First-principles data

Q: What does r2SCAN give for tetragonal Mg-Ni-Al compound MgNi$_{15}$Al$_{4}$ (space group P4/mmm)?
A: The total magnetic moment per atom is 0.25 μB/atom.